Computed values

- Sr2Au3GaGe4 (space group P-4m2): r2SCAN meta-GGA Sr 4d partial density of states at the Fermi level per eV per Sr atom 0.18, Au 5d partial density of states at the Fermi level per eV per Au atom 0.089, Ga 4s partial density of states at the Fermi level per eV per Ga atom 0.072, Ga 4p partial density of states at the Fermi level per eV per Ga atom 0.12, Ge 4s partial density of states at the Fermi level per eV per Ge atom 0.037, Ge 4p partial density of states at the Fermi level per eV per Ge atom 0.31
- CaLa3Ru (space group Pm-3m): r2SCAN meta-GGA Ca 3d partial density of states at the Fermi level per eV per Ca atom 0.36, La 5d partial density of states at the Fermi level per eV per La atom 0.90, La 4f partial density of states at the Fermi level per eV per La atom 0.072, Ru 4d partial density of states at the Fermi level per eV per Ru atom 0.13
- TiFe6Ge (space group P4/mmm): r2SCAN meta-GGA Ti 3d partial density of states at the Fermi level per eV per Ti atom 0.27, Fe 3d partial density of states at the Fermi level per eV per Fe atom 0.58, Ge 4s partial density of states at the Fermi level per eV per Ge atom 0.032, Ge 4p partial density of states at the Fermi level per eV per Ge atom 0.21
- Sc6RhZn3 (space group P21/m): r2SCAN meta-GGA Sc 3d partial density of states at the Fermi level per eV per Sc atom 0.81, Rh 4d partial density of states at the Fermi level per eV per Rh atom 0.17, Zn 3d partial density of states at the Fermi level per eV per Zn atom 0.019
- Fe-Ru-Al compound FeRu2Al3 (space group P4/mmm, tetragonal): r2SCAN meta-GGA Fe 3d partial density of states at the Fermi level per eV per Fe atom 0.46, Ru 4d partial density of states at the Fermi level per eV per Ru atom 0.43, Al 3p partial density of states at the Fermi level per eV per Al atom 0.14
- niobium nickel phosphide (Nb2Ni12P7) (space group P-6, hexagonal): r2SCAN meta-GGA Nb 4d partial density of states at the Fermi level per eV per Nb atom 0.63, Ni 3d partial density of states at the Fermi level per eV per Ni atom 0.22, P 3p partial density of states at the Fermi level per eV per P atom 0.11
- ruthenium aluminum germanide (Ru3AlGe2) (space group P4/mmm, tetragonal): r2SCAN meta-GGA Ru 4d partial density of states at the Fermi level per eV per Ru atom 0.35, Al 3p partial density of states at the Fermi level per eV per Al atom 0.10, Ge 4s partial density of states at the Fermi level per eV per Ge atom 0.038, Ge 4p partial density of states at the Fermi level per eV per Ge atom 0.090
- BaPtGa4 (space group Cmcm): r2SCAN meta-GGA Ba 5d partial density of states at the Fermi level per eV per Ba atom 0.35, Pt 5d partial density of states at the Fermi level per eV per Pt atom 0.18, Ga 4s partial density of states at the Fermi level per eV per Ga atom 0.052, Ga 4p partial density of states at the Fermi level per eV per Ga atom 0.28
- kappa-AlCCo3 (space group Pm-3m, cubic): r2SCAN meta-GGA Co 3d partial density of states at the Fermi level per eV per Co atom 0.47, Al 3p partial density of states at the Fermi level per eV per Al atom 0.11, C 2p partial density of states at the Fermi level per eV per C atom 0.17
- Sc-Fe-Bi compound Sc4FeBi (space group C2/c, monoclinic): r2SCAN meta-GGA Sc 3d partial density of states at the Fermi level per eV per Sc atom 0.54, Fe 3d partial density of states at the Fermi level per eV per Fe atom 0.40, Bi 6s partial density of states at the Fermi level per eV per Bi atom 0.011, Bi 6p partial density of states at the Fermi level per eV per Bi atom 0.11
- scandium copper phosphide (ScCuP2) (space group P4/nmm, tetragonal): r2SCAN meta-GGA Sc 3d partial density of states at the Fermi level per eV per Sc atom 0.18, Cu 3d partial density of states at the Fermi level per eV per Cu atom 0.089, P 3p partial density of states at the Fermi level per eV per P atom 0.21
- Zr-Nb-Co compound ZrNb2Co (space group P21/m, monoclinic): r2SCAN meta-GGA Zr 4d partial density of states at the Fermi level per eV per Zr atom 0.87, Nb 4d partial density of states at the Fermi level per eV per Nb atom 0.87, Co 3d partial density of states at the Fermi level per eV per Co atom 0.81
- strontium indium bismuth arsenide (Sr2InBiAs) (space group P21/m, monoclinic): r2SCAN+rVV10 Sr 4d partial density of states at the Fermi level per eV per Sr atom 0.11, In 5s partial density of states at the Fermi level per eV per In atom 0.075, In 5p partial density of states at the Fermi level per eV per In atom 0.20, Bi 6s partial density of states at the Fermi level per eV per Bi atom 0.027, Bi 6p partial density of states at the Fermi level per eV per Bi atom 0.33, As 4s partial density of states at the Fermi level per eV per As atom 0.004
- Pd-Pt-Bi compound Pd2PtBi (space group P4/mmm, tetragonal): r2SCAN meta-GGA Pd 4d partial density of states at the Fermi level per eV per Pd atom 0.69, Pt 5d partial density of states at the Fermi level per eV per Pt atom 0.61, Bi 6s partial density of states at the Fermi level per eV per Bi atom 0.11, Bi 6p partial density of states at the Fermi level per eV per Bi atom 0.86
- calcium rhodium silicide (Ca3Rh3Si2) (space group Pnma, orthorhombic): r2SCAN meta-GGA Ca 3d partial density of states at the Fermi level per eV per Ca atom 0.24, Rh 4d partial density of states at the Fermi level per eV per Rh atom 0.44, Si 3p partial density of states at the Fermi level per eV per Si atom 0.49
- niobium vanadium antimonide (Nb2VSb) (space group Ama2, orthorhombic): r2SCAN meta-GGA Nb 4d partial density of states at the Fermi level per eV per Nb atom 0.38, V 3d partial density of states at the Fermi level per eV per V atom 0.71, Sb 5s partial density of states at the Fermi level per eV per Sb atom 0.004, Sb 5p partial density of states at the Fermi level per eV per Sb atom 0.028